Calculated properties

WSeTe (space group Pnnm, no. 58) by rev-vdW-DF2 -> cell length a 5.890 Å, b 13.78 Å, unit-cell parameter c 3.418 Å, volumetric mass density 9.352 g cm⁻³, average nearest-neighbor distance 2.608 Å, average spacing between adjacent layers 6.888 Å
tetragonal Cs2AgF4(001) slab, film 22.2 angstroms in thickness by GGA-PBE -> average nearest-neighbor distance 2.470 Å, distance between the top and bottom atomic planes of the slab 19.17 Å, minimum distance between any two atoms 2.180 Å
orthorhombic MgSiN2(100) slab (space group Pna21, no. 33), film 13.2 angstroms in thickness by GGA-PBEsol -> E_vac − E_VBM 4.86 eV
ordered In0.8Al0.2As(010) slab (space group Cm, no. 8), film 4.3 angstroms in thickness by GGA-PBE -> average nearest-neighbor distance 2.549 Å, distance between the top and bottom atomic planes of the slab 2.913 Å, minimum distance between any two atoms 2.426 Å
C49 ZrSi2(001) slab, film 7.3 angstroms in thickness by GGA-PBEsol -> surface formation energy 1.75 J/m2
ordered Ge0.25Si0.75(100) slab (space group C2, no. 5), 13.5 Å thick hydrogen-passivated film by DFT-LDA -> WF 4.32 eV
Ge3C(11-20) slab (space group P3m1, no. 156), film 9.1 angstroms in thickness by DFT-LDA -> WF 4.30 eV
MoSe2, free-standing 2D crystal by HSE06@PBE -> theoretical Eg 1.94 eV
BaCaZr2O6 (space group I-42m, no. 121) by HSE03 (remark: doubtful: it includes the strain energy of another functional's geometry) -> ΔE_mix vs. I4/mcm BaZrO3 and I4/mcm CaZrO3 14.40 meV atom⁻¹
HfZr3C3N (space group C2/m, no. 12) by GGA-PBE -> volumetric mass density 8.206 g cm⁻³, average nearest-neighbor distance 2.327 Å, mean N–neighbor distance (6 nearest neighbors) 2.335 Å, mean C–neighbor distance (6 nearest neighbors) 2.333 Å
ordered Cd0.5Zn0.5O (space group P3m1, no. 156), Zn_Cd^{0} center, 36-atom simulation cell by GGA-PBE -> theoretical widest gap in the density of states around EF 0.357 eV, theoretical ε(lowest unoccupied) − ε(highest occupied) 0.081 eV
YPbPS (space group P4/mmm), (110) surface, 5.8 Å film by GGA-PBE -> average nearest-neighbor distance 2.745 Å, distance between the top and bottom atomic planes of the slab 2.839 Å, minimum distance between any two atoms 2.652 Å